First-principles data

| formula | symmetry | system | functional | result |
|---|---|---|---|---|
| WMoSi4 | P4/mmm | (110) surface, 6.8 Å film | DFT-PBE | density of states N(E) averaged over approximately E_F ± 0.2 eV 0.618 states/eV per atom |
| HfOTe | P3m1 | N substitutional on O (NO), 25% N doping | r2SCAN+rVV10 | density of states N(E) averaged over approximately E_F ± 0.4 eV 0.128 states/eV per atom |
| SnGeSSe | R3m | (11-20) face, 4.0 Å thin film | DFT-PBEsol | electron affinity χ 3.77 eV |
| ordered Mg₀.₅Zn₀.₅Te | P3m1 | (11-20) face, 8.8 Å thin film | WC | ionization energy 5.64 eV |
| AgCu₃O₂ | R-3m | - | DFT-PBEsol | unit-cell parameter a 5.604 Å; theoretical density 6.643 g/cm³; mean NN distance 1.887 Å; average bond length from Ag to its 2 closest atoms 2.192 Å |
| Ge3Si5 | R3m | Al substituting for Ge (site 2 of 3), 1 in 12 | DFT-PBEsol | theoretical energy gap between occupied and unoccupied states 0.000 eV |
| CoPtAuCu | Pmm2 | (1 1 0) face, 8.9 Å thin film | DFT-PBE | density of states N(E) averaged over approximately E_F ± 0.2 eV 0.830 states/eV per atom; maximum local spin moment 1.995 μ_B |
| ordered PdGe₀.₂₅Si₀.₇₅ | Pm | - | DFT-PBE | cell volume per atom 15.4 Å³ per atom |